## Sr3CaRu2O9 (P21/c)
DFT (r2SCAN) results
theoretical density: 5.48 g/cc
signed distance to the hull of all other phases (positive above): -31 meV/atom
cohesive energy: 5.40 eV per atom

## sodium molybdenum oxide (Na6Mo10O33) (P-1)
DFT (r2SCAN) results
theoretical density: 4.00 g/cc
signed distance to the hull of all other phases (positive above): 17 meV/atom
cohesive energy: 5.34 eV per atom

## 6H-perovskite Ba3BiRu2O9
DFT (r2SCAN) results
theoretical density: 7.08 g/cc
signed distance to the hull of all other phases (positive above): 6 meV/atom
cohesive energy: 5.14 eV per atom

## AsTeS5 (P1)
r2SCAN+rVV10 results
theoretical density: 2.95 g/cc
signed distance to the hull of all other phases (positive above): 82 meV/atom
cohesive energy: 2.97 eV per atom